substitutional La_Hf defect at the (100) 180° domain wall of Pca2_1 HfO2, with the tetragonal pattern kept and the polar layers in register, charge -1, defect at (0, 0, 0) of the non-polar parent's cell, one defect per 51 Å² of wall / LDA on r2SCAN+rVV10 geometries (remark: not checked against measurements; the wall slides freely from some places; the fixed cell favours places midway through a step; uncorrected for its images' field, which can attract the wall) / energy of attraction between the defect and the domain wall (negative if they repel): 0.165 eV
amorphous In-Ga-Zn oxide (In:Ga:Zn = 10:1:1), O atom (bonded to 3 In; to 4 In without the defect; 1.78 Å from the defect) at an O vacancy (charge +2; the missing O was bonded to 3 In; nearest metals In at 1.9 Å, In at 2.2 Å, In at 2.6 Å, In at 3.5 Å and In at 3.7 Å) / HSE06 on r2SCAN geometries (remark: such values missed their lab check; a learned potential made the glass; the structure isn't a minimum in HSE06; includes a lasting rearrangement of the glass) / oxygen-17 quadrupolar coupling C_Q: 4.73 MHz
surface vacancy on fcc Ir(110), in a larger cell of 160 sites, ideal cut / RPBE (remark: not checked against measurements) / formation energy E_f, bulk reference: 0.50 eV
substitutional Al on an Zn site with added H near the amorphous HfO2/amorphous InGaZn4O7 interface, 2.3 Å into the amorphous InGaZn4O7 from interface 1 / hybrid DFT (HSE06) (remark: one site in one model; not checked against measurements) / hydrogen binding energy (positive when bound, relative to the free atom) for EF at the top of the valence band of amorphous InGaZn4O7: 5.02 eV / Eb(H) at EF = midgap of a-InGaZn4O7 (vs. free H atom, Eb > 0 means bound): 3.78 eV / energy gain on capture of a free H atom (positive if bound), Fermi level at the a-InGaZn4O7 conduction band minimum: 2.54 eV
the gas-phase oxidative addition Ni(CO)3 + CH3OH → NiH(CH3O)(CO)3 / PBE0-D3(BJ)//ωB97X-D3(BJ) (remark: the same calculation in ωB97M-V missed its lab check on transition metals' reaction enthalpies; the path may end in a higher isomer of the product) / 298 K reaction enthalpy: 132.7 kJ mol⁻¹
(Zn, Ti)-codoped w-AlN with Zn on 16.7% and Ti on 16.7% of cation sites, (0001) film at +2% biaxial strain, one quasi-random Al32Zn8Ti8N48 cell, single domain / DFT (r2SCAN) (remark: not checked against measurements) / elastic constant C11: 313 GPa / elastic constant C12: 119 GPa / elastic constant C13: 114 GPa / elastic constant C33: 242 GPa / elastic constant C44: 105 GPa
Si, Zn–vacancy pair (Zn_Si–V_Si), charge -1, spin 1/2, about Cs symmetry, nucleus: Si with 4 Si at 2.35 to 2.36 Å, 8.74 Å from the atom with the most spin, mean of 2 alike / hybrid DFT (HSE06) (remark: the isotropic part lacks core polarization) / ²⁹Si isotropic hf coupling (Axx + Ayy + Azz)/3: -11.6 MHz / axial component b of the ²⁹Si hyperfine tensor (A∥ = a + 2b): -2.67 MHz
Lu5NiPb3 in P63/mcm, r2SCAN structure / HSE06 + Boltzmann transport with a constant mean free path (remark: the same calculation in r2SCAN missed its lab check) / apparent Hall density at T = 295 K based on the magnitude of the average RH: 1.01 ×10²² cm⁻³ / μ_Hall/ℓ (T = 295 K, MFP ℓ in nm): 2.58 cm²/Vs